the gas-phase reaction GaH2(vinyl) → GaH + C2H4 | transition-state theory on CCSD(T)//PBE0-D3(BJ) (remark: not checked against measurements) | log10 of the high-pressure-limit unimolecular rate constant k∞ in s⁻¹ at 200 °C: -14.7 | log10 of the high-pressure-limit unimolecular rate constant k∞ in s⁻¹ at 300 °C: -9.8 | log10 of the high-pressure-limit unimolecular rate constant k∞ in s⁻¹ at 400 °C: -6.3
interstitial N in a stack of amorphous HfO2 between Ru(0001) electrodes, 1.0 Å from the electrode's outer plane at interface 1, 10.5×10¹³ per cm² | DFT-HSE06 (remark: one site in one model; run without spin) | change in the electrode's Bader electron count caused by the defect: -1.09 | QTAIM atomic charge of N: -1.19 e
bare Mo(110), C atom (in CH2O; bonded to 2 H and O, and to 2 Mo of the surface) of the adsorbed product of the step OMe* → H2C=O* + H* (earlier: OMe is adsorbed alone), coverage 0.89 per nm² | r2SCAN ΔSCF on r2SCAN+rVV10 geometries (remark: the product may have lower forms) | binding energy E<sub>b</sub> of the carbon 1s level with respect to the Fermi energy after calibration to one experimental line: 285.27 eV
Cu<sub>2</sub>O(100) with 5.6×10¹⁴ cm⁻² bridging OH (copper native oxide model), reaction MoF6 → MoF5* + F*, 1.43 nm² cell, gas at 10 Pa | transition-state theory on HSE06-D3(BJ)//r2SCAN+rVV10 (remark: r2SCAN+rVV10 missed its lab check on sticking probabilities; a spin crossing wasn't calculated; a structure isn't fully relaxed; an electron probably moves on adsorption; its electronic state is in doubt; the adsorbed molecule is an ion; with estimated vibrations) | log10 of the forward rate constant from the adsorbed state (s⁻¹) at 250 °C: 2.7
amorphous In-Ga-Zn oxide (In:Ga:Zn = 1:3:6), O atom (bonded to 2 Ga and 1 Zn; 3.86 Å from the defect) at an O vacancy (charge +2; the missing O was bonded to 1 Ga and 3 Zn; nearest metals Zn at 2.2 Å, Ga at 2.5 Å, Zn at 2.6 Å, Zn at 2.7 Å and Zn at 3.4 Å) | LAK on r2SCAN geometries (remark: such values missed their lab check; a learned potential made the glass) | electric quadrupole coupling constant C_Q of the O-17 nucleus: 4.65 MHz
gas-phase reaction AlHMe2 → AlMe + CH4 | transition-state theory on CCSD(T)//PBE0-D3(BJ) (remark: not checked against measurements) | log10 of the high-pressure-limit unimolecular rate constant k∞ in s⁻¹ at 200 °C: -20.7 | log10 of the high-pressure-limit unimolecular rate constant k∞ in s⁻¹ at 300 °C: -14.7 | log10 of the high-pressure-limit unimolecular rate constant k∞ in s⁻¹ at 400 °C: -10.5
step Si<sub>2</sub>H<sub>6</sub>* + Br* → SiH<sub>3</sub>SiH<sub>2</sub>* + HBr* on the Si-terminated (112) facet of the tetragonal phase of WSi<sub>2</sub> | r2SCAN+rVV10//rev-vdW-DF2 (remark: not checked against measurements) | reaction energy with each species adsorbed separately: 0.66 eV
otherwise clean Si0.5Ge0.5(001)-2×1, strained to the lattice of Si (−2.0%), reaction GeH2* → GeH* + H* (decomposition of an adsorbed fragment; the group's H moves to a surface Ge atom that is bonded to its site) bridging neighbouring atoms of two dimers in one row (Si and Si), 2.36 nm² cell | transition-state theory on r2SCAN+rVV10 (remark: this method missed its lab check on barriers; a state with two lone dangling bonds may have a lower, spin-polarized form; one random arrangement of the alloy) | log10(k/s⁻¹) at 400 °C: 7.0 | log10(k/s⁻¹) at 600 °C: 8.4 | log10(k/s⁻¹) at 800 °C: 9.2 | log10(k/s⁻¹) at 1000 °C: 9.9
TiAl3 in I4/mmm, N migration by the interstitial mechanism, in the fastest direction, within the (001) plane | PBEsol + harmonic transition-state theory on rescaled r2SCAN geometries and vibrations (remark: not checked against measurements) | base-10 logarithm of the diffusivity D (m²/s) at 100 °C: -26.7 | base-10 logarithm of the diffusivity D (m²/s) at 400 °C: -17.5 | base-10 logarithm of the diffusivity D (m²/s) at 800 °C: -13.2 | apparent activation energy of the diffusion coefficient at 400 °C: 1.53 eV | log10 of the diffusion pre-exponential factor D<sub>0</sub> (m²/s) at 400 °C: -6.0
wet-etch step in which HCl in water breaks the Ge-O bond of GeF<sub>3</sub>-OSiH<sub>3</sub> (cluster model of the oxide formed on SiGe), 3 further explicit waters, etchant at 1 mol/L, its parts already together, associative path | r2SCAN-D4/SMD//B3LYP-D4 (remark: this method missed its lab check) | Gibbs energy at 25 °C of the fifth transition state, in which the germanium–oxygen bond breaks, measured from the separate reactants: -7.6 kJ mol⁻¹ | relative Gibbs energy of the post-reaction complex (25 °C, separated reactants as zero): -36.1 kJ mol⁻¹
beta-silicon carbide, carbon-site bismuth (BiC), in the growth that favours it most, with chemical potentials relative to the elements of 0 eV for Bi and -0.59 eV for C | r2SCAN with HSE06 band edges (remark: not converged with the cell's size; the defect may not keep this charge in a larger cell; an unsure finite-size correction; not checked against measurements) | E<sub>form</sub> at the VBM (q = +4): 6.96 eV | E<sub>form</sub> at the VBM (q = +3): 6.44 eV
copper dialuminide (CuAl<sub>2</sub>) in I4/mcm, #140, Br bound to the Cu vacancy, Br next to 6 Al and 2 Cu, one Al atom moved from its own site to a site of Cu | DFT-r2SCAN (remark: rough, from a coarse k-mesh) | relaxation volume ΔV<sub>rel</sub>: 26.5 Å3